Computed values

At the LAK level, the (10-10) surface of AlN (13.5 Å film) shows an ionization energy of 5.86 eV. Measurements on AlN (P63mc) find an ionisation energy of 9.5 eV (air-exposed epitaxial film, unchanged after sputter and anneal, synchrotron ARUPS).
At the HSE06@PBE level, a sheet of CdCl2 (R-3m) (5 layers) shows an E$_{vac}$ − E$_{CBM}$ of 3.97 eV.